DFT results

r2SCAN gives La$_{5}$Ti$_{2}$O$_{12}$ (space group #12) (remark: the magnetic order is undecided) a net spin moment of 0.05 μ_B/atom.
r2SCAN gives the (11-20) surface of MgZn2O3 (space group P61) a surface energy γ of 1.23 J/m2.